When O6PtSeSr2 in C2/m, monoclinic is calculated with SevenNet-l3i5 (machine-learned potential), the lowest optical phonon frequency at Γ (imaginary shown as negative) is 76.77 1/cm. We ran PET-OMat-S (machine-learned potential) on Al2InMg2O8Sc in Pm, monoclinic (at 3 GPa) and found that its atomic volume is 11.1 Å^3/atom. We ran DFT (PBE) on Y4MnCuTi2O12 in P-1 (-1.5% biaxial strain in the (001) plane) and found that its longest Mn–X distance (X = first-shell neighbor) is 2.226 Å and its εzz (z normal to the (001) plane) is 1.572 %. We ran DFT (PBEsol) on AlGaIn2O6 in R3, rhombohedral (+2% biaxial strain in the (0001) plane, other dimensions held) and found that its average nearest-neighbor distance ⟨dNN⟩ is 1.984 Å, its smallest first-neighbour distance of gallium is 1.971 Å and its longest Ga–X distance (X = first-shell neighbor) is 2.138 Å. We ran revPBE on Al2BaHfO6 in P4/mmm, tetragonal and found that its average electron effective mass is 0.58 m₀. When Al8As7Sb in Pm, monoclinic (-1% biaxial strain in the (001) plane) is calculated with DFT (PBEsol), the elastic strain energy is 1.845 meV atom⁻¹ and the mean biaxial stress (tension positive) is -1.223 GPa. We ran DFT-LDA on CaCo5Ni5Zr in Cmm2, orthorhombic and found that its formation energy per atom is -0.06 eV per atom. We ran DFT (PBEsol) on FeH6MgSr in F-43m, cubic and found that its lowest optical phonon frequency at Γ (imaginary shown as negative) is 134.8 1/cm, its mean high-frequency relative permittivity is 5.448, its long-wavelength index of refraction (isotropic average) is 2.334 and its linear birefringence (e-ray index minus o-ray index) is 0.000. We ran optB88-vdW on Ga2O5Ti in C2/c, monoclinic (-0.8% uniaxial strain along [010]) (remark: doubtful) and found that its hole effective mass (harmonic mean over directions) is 1.156 m₀. When high quartz (O2Si) (-3.6% biaxial strain in the (11-20) plane, other dimensions held) is calculated with DFT (PBEsol) (remark: doubtful), the hole effective mass (harmonic mean over directions) is 2.344 m₀. When Ta2O5 in Cmmm (+3% uniaxial strain along [100]) is calculated with r2SCAN meta-GGA, the hole effective mass (harmonic mean over directions) is 2.191 m₀, the elastic strain energy is 10.30 meV atom⁻¹ and the σ (uniaxial, tension positive) is 8.008 GPa. When Cr2FeO6Pt in Cmmm, orthorhombic is calculated with PBE+U, the formation energy per atom is -1.75 eV per atom. When Ga3O4 in Fd-3m, cubic (+1.6% uniaxial strain along [001]) is calculated with DFT (PBE), the atomic volume is 11.5 Å^3/atom. When Ni2CN in P4/mmm (on the lattice of V2CN) is calculated with DFT (PBE), the average nearest-neighbor distance ⟨dNN⟩ is 2.068 Å and the ⟨d⟩ from the Ni site to its 6 NNs is 2.069 Å. We ran DFT (PBE) on perovskite F3KNi and found that its atomic volume is 13.3 Å^3/atom. When HgZnS2 in P3m1 is calculated with DFT (PBE), the lowest optical phonon frequency at Γ (imaginary shown as negative) is 38.57 1/cm. We ran DFT (PBEsol) on GeSn in R3m, rhombohedral (+1.6% biaxial strain in the (0001) plane) and found that its density of electronic states g(E) within roughly 0.2 eV on either side of the Fermi level is 0.121 states/eV per atom, its elastic strain energy is 4.294 meV atom⁻¹ and its mean biaxial stress (tension positive) is 1.586 GPa. When C5Si2Sn in P3m1, trigonal is calculated with r2SCAN+SOC, the density of electronic states g(E) within roughly 0.2 eV on either side of the Fermi level is 0.091 states/eV per atom. We ran optB88-vdW on HgS in P3_121, trigonal and found that its density of electronic states g(E) within roughly 0.2 eV on either side of the Fermi level is 0.390 states/eV per atom. When NiSc in Pm-3m, cubic (+3% biaxial strain in the (001) plane) is calculated with r2SCAN meta-GGA, the lowest optical phonon frequency at Γ (imaginary shown as negative) is 187.0 1/cm. We ran rSCAN on Hf5N5O2 in C2/m, monoclinic and found that its density of electronic states g(E) within roughly 0.4 eV on either side of the Fermi level is 0.096 states/eV per atom. We ran DFT (PBEsol) on wurtzite MgTe (-3.6% biaxial strain in the (0001) plane, other dimensions held) (remark: without LO-TO splitting) and found that its ω_max(Γ) is 292 1/cm. We ran PET-OMat-S (machine-learned potential) on Cl3Mn2N3Y2 in P-6m2, hexagonal and found that its lowest optical phonon frequency at Γ (imaginary shown as negative) is 35.74 1/cm. We ran DFT (PBE) on CHf in P6_3/mmc, hexagonal (on the lattice of HfN) (remark: doubtful) and found that its average vF is 4.632 10⁵ m/s. When an atomically thin sheet of Br2Cu is calculated with r2SCAN+rVV10 (remark: doubtful: it relaxed to a cell whose proportions differ from the given one's by over 8%), the magnetization M is 0.33 μB per atom. When an atomically thin sheet of PtSe2 is calculated with HSE06 hybrid DFT, the theoretical band gap is 1.99 eV. We ran DFT (PBE) on Ge3Si5 in P-43m, cubic (+1.2% biaxial strain in the (111) plane) and found that its a-axis lattice constant is 5.602 Å, its mass density is 3.384 g/cm^3, its average nearest-neighbor distance ⟨dNN⟩ is 2.405 Å, its smallest first-neighbour distance of germanium is 2.422 Å, its longest Ge–X distance (X = first-shell neighbor) is 2.440 Å and its εzz (z normal to the (111) plane) is -0.432 %. We ran HSE06@PBE on an atomically thin sheet of InS (+3% biaxial strain in its plane) and found that its theoretical band gap is 2.19 eV. When In8Te2Se3S3 in Cm is calculated with PBEsol+D3(BJ), the hole effective mass (harmonic mean over directions) is 0.159 m₀. When HfS4Zr in P-3m1, trigonal is calculated with GW (G0W0@PBE), the theoretical band gap is 1.54 eV. We ran PET-OMat-S (machine-learned potential) on GeIrMoSi in Pmm2, orthorhombic and found that its atomic volume is 14.3 Å^3/atom. We ran DFT (PBE) on BaO6SrTi2 in Amm2, orthorhombic and found that its relative energy vs. Imm2 ordering is -5.184 meV atom⁻¹.